Computed values

wurtzite-structure AlN containing 8.33 at.% zinc and 8.33 at.% silicon relative to total cations, (0001)-oriented film at 0% biaxial strain, single Al40Zn4Si4N48 special quasirandom structure
functional: r2SCAN+rVV10
mean in-plane Born effective charge of Al (plane normal to c): 2.56 e
mean BEC of Al along c: 2.70 e
mean in-plane Born effective charge of Zn (plane normal to c): 1.74 e
mean BEC of Zn along c: 1.89 e
mean in-plane Born effective charge of Si (plane normal to c): 3.08 e
mean BEC of Si along c: 3.33 e

In_Si defect in the topmost plane of the Si-terminated (111) surface of NiSi2
functional: r2SCAN+rVV10 on rescaled rev-vdW-DF2 geometries
remark: the same calculation in rev-vdW-DF2 missed its lab check on pure metals
substitution energy of In for Si (In referenced to gas-phase InH3 minus 3/2 H2, Si to solid Si): -2.15 eV
solute segregation energy (zero at the corresponding site 4.6 Å deep, negative where this site is more stable): -1.00 eV

the reaction SiHF* → SiF* + H* on Si-terminated TaSi2(10-12)
functional: harmonic transition-state theory on optB88-vdW//rev-vdW-DF2
remark: the same calculation in rev-vdW-DF2 missed its lab check on barriers; the surface itself rearranges
log10 of the rate constant of the forward reaction in s⁻¹ at 200 °C: 11.2
log10 of the rate constant of the forward reaction in s⁻¹ at 300 °C: 11.5
log10 of the rate constant of the forward reaction in s⁻¹ at 400 °C: 11.8

vapor-phase ligand metathesis of Al(CH3)2Cl with Al(C2H5)3 giving Al(C2H5)(CH3)Cl and Al(C2H5)2(CH3)
functional: CCSD(T)//ωB97X-D3(BJ)
remark: not checked against measurements
enthalpy of reaction at 298 K: -0.7 kJ/mol

a Si vacancy near the interface of pseudomorphic Si0.5Ge0.5 on Si(001), 0.7 Å into the Si from interface 1, at a site bonded to 1 Ge + 3 Si
functional: HISS
remark: one site in one model; one charge is only metastable; the same calculation in HSE06 missed its lab check
ε(+2/+1) − E_VBM, Si0.5Ge0.5: -0.35 eV

ion-pair production in the gas phase (e + LaCl2(SH) → LaCl2⁺ + SH⁻ + e)
functional: r2SCAN-D4//ωB97X-D3(BJ)
remark: not checked against measurements
0 K thermochemical threshold energy: 7.62 eV

bare TiN(100), reaction Ru(EtCp)2 → C14H17Ru* + H* (by C-H scission, on the surface's metal atoms; Ru(EtCp)2 = bis(ethylcyclopentadienyl)ruthenium) at a full inhibitor layer of butanethiol (bound by BuSH → C4H9S* + ½ H2; 5.6 per nm²), 1.78 nm² cell
functional: r2SCAN+rVV10
remark: not checked against measurements; from a constrained structure, not a true saddle; the inhibitors move aside, over an unknown barrier; the reference layer relaxed to a lower form
energy of the transition state with respect to the separated reactants: 3.79 eV
ETS(inhibited) − ETS(uninhibited), each at its best site: 3.47 eV

Si0.5Ge0.5(100)-(2×1), with one H on each dimer atom, C atom (in CH3O2; bonded to 2 H and 2 O) of reacted HCOOH (turned into CH3O2 (with H from the slab, on Si)), coverage 0.82 per nm²
functional: PBEsol ΔSCF on r2SCAN+rVV10 geometries
remark: not checked against measurements; one random arrangement of the alloy; other products may be lower
C 1s CLS (ref. C bonded to H and 2 O in HCOOH gas): -3.22 eV

gallium zinc oxide (amorphous, 5 Ga per 1 Zn), O atom (bonded to 3 Ga at 1.82 to 1.95 Å) (the higher in coupling of 2 such), pristine structure from quench run 1
functional: LAK on r2SCAN geometries
remark: such values missed their lab check; a learned potential made the glass
¹⁷O QCC (C_Q): 5.42 MHz

the reaction CH2CHCH2O* → CH2CHCH2* + O* on Rh(111)
functional: harmonic transition-state theory on RPBE//rev-vdW-DF2
log10 of the rate constant of the forward reaction in s⁻¹ at 200 °C: 6.6
log10 of the rate constant of the forward reaction in s⁻¹ at 300 °C: 7.8
log10 of the rate constant of the forward reaction in s⁻¹ at 400 °C: 8.6
log10 of the reverse rate coefficient in s⁻¹ per surface site at 300 °C, for unit coverages of the reacting species: 0.7

H-capped silicon (100)-(2×1) surface, one H on each atom of the dimers, reaction Si-H* + Ru(cymene)(chd) → Si-Ru(chd)(cymene·H)* (Ru(cymene)(chd) = (1,3-cyclohexadiene)(p-cymene)ruthenium), cell footprint 1.18 nm²
functional: r2SCAN+rVV10
remark: this method missed its lab check on barriers; a higher saddle may lie on the way; a lower path may exist; crowded by its periodic images
ΔE‡ (from the adsorbed state): 1.08 eV

underdense amorphous InGaZnO4 of density 4.75 g/cm³, Zn atom (neighbours O at 1.92, 1.92, 1.99 and 2.08 Å; nearest metal Ga at 3.04 Å; 3.24 Å from the defect) at interstitial H (charge 0; as H on metal; nearest metals Zn at 1.6 Å, In at 2.1 Å, Zn at 3.2 Å, In at 3.5 Å and Ga at 3.6 Å)
functional: LAK on r2SCAN geometries
remark: a learned potential made the glass; the structure isn't a minimum in HSE06; the isotropic part lacks core polarization; this form is never the stable one in HSE06
isotropic HFCC of ⁶⁷Zn: -8.5 MHz
⁶⁷Zn hyperfine coupling Axx (smallest-magnitude principal value): -6.5 MHz
intermediate-magnitude principal value of the ⁶⁷Zn hyperfine tensor: -7.7 MHz
principal value of A(⁶⁷Zn) with the largest magnitude: -11.4 MHz